| Compound | Symmetry | Method | Remark | Enthalpy of formation [eV per atom] |
|---|---|---|---|---|
| ordered TiFeCoAl0.5Ga0.5 | P-4m2 | MACE-MPA-0 (machine-learned potential) | - | -0.49 |
| IrAgNi2Al4 | I4mm | SCAN | doubtful: it includes the strain energy of another functional's geometry | -0.67 |
| Ni2RuW2Si4 | P3m1 | r²SCAN+rVV10 | - | -0.07 |
| HgCu2GeSe2Te2 | Amm2 | DFT (PBEsol) | - | -0.13 |
| CoPtNi4Si6 | Pmm2 | DFT (PBEsol) | - | -0.56 |
| Hg5CdSSe5 | P3m1 | DFT (PBEsol) | - | -0.28 |
| Zn2Pd3NiCa4 | C2 | DFT (PBEsol) | - | -0.55 |
| TiIrGe | P-6m2 | DFT (PBEsol) | - | -0.75 |